Calculated properties

Zr5MoRh4(110) surface (P4/mmm), 9.3 Å film / vdW-DF2 / calculated band gap 0.00 eV
Cs2NiCl5 (I4mm) / r2SCAN+rVV10 / hole mass (harmonic mean over directions) 2.029 m_e / largest spin moment on one atom 0.845 μB
MnGa2S3Te (P1) / r2SCAN+rVV10 / largest spin moment on one atom 4.359 μB
Nb5CrMn4(110) surface (P4/mmm), 8.6 Å film / r2SCAN+rVV10 / work function 4.60 eV
monoclinic LaTaO4 (P21/c), Sc on the Ta site, 1 in 4 / LDA / net spin moment of the cell 2 μB / largest spin moment on one atom 0.461 μB
As2Se3 (P-3m1), two-dimensional structure, 2 layers / r2SCAN+D3(BJ) / electron affinity 4.54 eV
NiVO4 (C2/c), (110) surface, 13.6 Å film / PBEsol / largest spin moment on one atom 1.157 μB
IrRh3(100) surface (I4/mmm), 9.5 Å film / HSE06 (remark: doubtful: it includes the strain energy of another functional's geometry) / surface energy 2.85 J/m2
BaIn2Te4(100) surface (I422), 8.5 Å film / HSE06 / mean distance to the nearest neighbour 2.910 Å / distance between the film's outermost nuclei 7.532 Å / shortest distance between two atoms 2.794 Å
Ru2CoNi2Al5 (P4mm), neutral vacancy on the Ni sublattice (14-fold site), 40-atom cell / r2SCAN+rVV10 / density of states within about 0.4 eV of the Fermi level 0.417 states/eV per atom
Nb5Ge3 (Fmmm), Ir on the Ge site (10-fold site), 1 in 12 / PET-OMAD-S (machine-learned potential) / substitution energy 0.64 eV
Ga8P3As3Sb2 (Amm2), neutral vacancy on the Ga sublattice (next to 4 P), 32-atom cell, from the pure elements / HSE06 (remark: doubtful: it includes the strain energy of another functional's geometry) / formation energy 4.63 eV
Fe3Ge(110) surface (Fm-3m), 8.0 Å film / BEEF-vdW / work function 4.78 eV
NbAu2Ag, (110)-oriented film, about 8 Å thick, with Zn for the outermost Ag / SOGGA / calculated band gap 0.00 eV
CaAuInGa (Cmc21), (110) surface, 12.5 Å film / r²SCAN / work function 2.97 eV
AlICl6 (P21), Br substituting for I, 1 in 6 / PBEsol+D3 (remark: doubtful: it includes the strain energy of another functional's geometry) / substitution energy 0.91 eV
IrCu2Al3 (P4/mmm), neutral Al-on-Ir antisite, 24-atom cell, from the pure elements / PET-OMat-S (machine-learned potential) / formation energy 2.49 eV
half-Heusler HfPtPb(110) surface, 4.5 Å film / PBEsol / surface energy 1.47 J/m2
Rb2FeF5 (P4/mmm), neutral F vacancy (2-fold site), 32-atom cell / r²SCAN (remark: not the ground state) / net spin moment of the cell 19 μB / largest spin moment on one atom 4.160 μB
IrPtGe4(110) surface (I41/amd), 4.2 Å film / r²SCAN / surface energy 1.00 J/m2
MgAl2S2Se2 (P1) / r²SCAN (remark: doubtful) / hole mass (harmonic mean over directions) 1.605 m_e
Ti6N5(110) surface (C2/m), 12.8 Å film / PET-MAD-S 1.6 (machine-learned potential) / surface energy 2.83 J/m2
RuBiSb (P21/c) / HSE12s / calculated band gap 0.30 eV
Cs2IrClBr5(100) surface (I4mm), 7.4 Å film / BEEF-vdW (remark: doubtful: it includes the strain energy of another functional's geometry) / surface energy 0.17 J/m2
NaCuBrI(11-20) surface (P3m1), 10.8 Å film / r²SCAN / surface energy 0.12 J/m2
Zr5C4N (C2/m), Ge on the C site (site 2 of 2), 1 in 12 / PBEsol / substitution energy 2.47 eV
FeGeOSe (Pca21), two-dimensional structure, 1 layer / r2SCAN+rVV10 (remark: not the ground state) / largest spin moment on one atom 3.396 μB
HfZrTiS6, Cl substituting for S (next to 2 Hf and 1 Zr) in a sheet, 3.33% Cl / r²SCAN / ionization energy 5.64 eV
Y2PtSi3 (P6/mmm), Al substituting for Pt, 1 in 4 / HSE06 / density of states within about 0.4 eV of the Fermi level 0.244 states/eV per atom
CsCdTlCl6 (P312), (11-20) surface, 13.6 Å film / MACE-MPA-0 (machine-learned potential) / surface energy 0.08 J/m2
Cs2TiSb2 (Ibam) / HSE06 / calculated widest gap near the Fermi level 0.641 eV / calculated gap between filled and empty levels 0.641 eV
alpha-PbO2-type GeO2 (Pbcn), Au on the Ge site, 1 in 16 / TM (remark: doubtful: it includes the strain energy of another functional's geometry) / substitution energy 6.95 eV